With LAK on r²SCAN geometries, we obtain for an In atom (neighbours O at 2.08, 2.10, 2.14, 2.22, 2.37 and 2.48 Å; nearest metal Zn at 3.13 Å; 4.07 Å from the defect) at an O vacancy (charge +1; the missing O was bonded to 2 In, 1 Ga and 1 Zn; nearest metals Ga at 1.6 Å, Zn at 2.0 Å, In at 2.1 Å, In at 2.5 Å and Zn at 3.3 Å) in amorphous InGaZnO4 (cooled at 3 K/ps) (remark: a learned potential made the glass; this form is never the stable one in HSE06) a net s spin on the atom (in its PAW sphere) of -0.002 electrons, a net p spin on the atom (in its PAW sphere) of -0.002 electrons and a net d spin on the atom (in its PAW sphere) of 0.000 electrons.